formula & space group & theory & energy of mixing from SiSn and PbSn in the Cm structure [meV/atom] \\
\hline
PbSi$_3$Sn$_4$ & Cm, No. 8 & DFT (PBEsol) & 60.52 \\